Simulation summary

r2SCAN with HSE06 band edges predicts that C_Bi in antiperovskite Mg3BiN has a zero phonon line (electron capture at charge 0) of 0.81 eV, a relaxation energy (electron capture at charge 0) of 0.32 eV, a mean phonon energy (electron capture at charge 0) of 35 meV, a lower bound on the Huang Rhys factor (electron capture at charge 0) of 9.1, a classical barrier to nonradiative capture (electron capture at charge 0) of 0.19 eV and an emission peak if radiative (electron capture at charge 0) of 0.49 eV. r2SCAN with HSE06 band edges predicts that S on Cd's site in CdZn2S3 (Cc) has a zero phonon line (hole capture at charge -1) of 1.84 eV, a relaxation energy (hole capture at charge -1) of 0.89 eV, a mean phonon energy (hole capture at charge -1) of 16 meV, a lower bound on the Huang Rhys factor (hole capture at charge -1) of 57.0, a classical barrier to nonradiative capture (hole capture at charge -1) of 0.26 eV and an emission peak if radiative (hole capture at charge -1) of 0.96 eV.